Calculated properties

| Crystal | Space group | Method | Result |
|---|---|---|---|
| Ti2CuN | Cmcm | r2SCAN | modulus of the nitrogen nuclear quadrupole coupling e²Qq/h 0.034 MHz; N NQR frequency ν_NQR (highest line) 0.027 MHz |
| CaGa2VO6 | C2/c | r2SCAN+U | modulus of the gallium nuclear quadrupole coupling e²Qq/h 11.4 MHz; Ga NQR frequency ν_NQR (highest line) 5.84 MHz; EFG V_zz (V) 3.85 ×10²¹ V/m²; asymmetry parameter η of the V EFG tensor 0.18; modulus of the vanadium nuclear quadrupole coupling e²Qq/h 4.84 MHz; V NQR frequency ν_NQR (highest line) 1.03 MHz |